In3AlP2Sb2 (Cm)
functional: PET-MAD-S 1.6+D3(BJ) (machine-learned potential)
volume: 28 Å³/atom

MnNiZn6 (I4/mmm), under 3 GPa pressure
functional: PET-OMat-S (machine-learned potential)
remark: doubtful
volume: 13 Å³/atom

In5GaN5As (Cm)
functional: GFN1-xTB (tight binding)
volume: 18 Å³/atom

YIrGe2 (Cmcm)
functional: HSEsol
volume: 19 Å³/atom

ScAuIn5 (P4/mmm), [001] axis strained uniaxially by -3%
functional: r²SCAN+D3(BJ)-ATM
volume: 23 Å³/atom

Cd6SSeTe4 (Cm)
functional: DFT-LDA
volume: 31 Å³/atom

BaZrV2O8 (P-3m1)
functional: DFT (r2SCAN)
volume: 17 Å³/atom

GaScAl2N4 (I-4m2)
functional: MACE-MPA-0 (machine-learned potential)
volume: 10 Å³/atom